First-principles data

r2SCAN, of the electrons alone, at long wavelengths gives silicon disulfide (space group P2_1/c, monoclinic) a birefringence of 0.268 and a refractive index of 2.087.
r2SCANh, of the electrons alone, at long wavelengths predicts that ZrSnO4 (space group P2/c, monoclinic) has a birefringence of 0.066 and a refractive index of 2.043.